DFT results

NbSeI$_2$, 2D sheet by GGA-PBEsol (remark: doubtful) → E$_{vac}$ − E$_{CBM}$ 4.6 eV
NiPtGeSi (Pmc2$_1$) by r²SCAN (remark: doubtful: it includes the strain energy of another functional's geometry) → formation energy per atom -0.4 eV per atom
Ge$_2$SiN$_4$ (Cc), -1.5% (001) biaxial strain, out-of-plane dimension fixed by PBE+D3 (remark: doubtful) → hole effective mass (harmonic mean over directions) 1.387 m₀
HfSiGe$_2$ (R3m) by GGA-PBEsol → formation energy per atom 0.4 eV per atom
germanium antimonide (Fm-3m), ε$_{biax}$ = +2% in the (001) plane by GGA-PBE → density ρ 6.318 g cm⁻³, average nearest-neighbor distance ⟨d$_{NN}$⟩ 2.898 Å, d$_{min}$(Ge–first shell) 2.898 Å, d$_{max}$ from Ge to its first coordination shell 2.969 Å, strain along the (001) plane normal -0.418 %
Ti$_3$ZrSi$_4$ (Pm) by PET-OMat-S (machine-learned potential) → G$_H$ 89.36 GPa, Young's modulus (Voigt–Reuss–Hill average) 221.6 GPa
1H-AlCaSi (P-6m2), ε$_{biax}$ = +1.5% in the (0001) plane by MACE-MPA-0 (machine-learned potential) → ΔE vs. the undeformed cell 5.554 meV per atom, mean biaxial stress (tension positive) 2.544 GPa
Cu3In2AlO6 (C2/m), -1% uniaxial strain along [100] by GGA-PBEsol → m$_e$* 0.51 m₀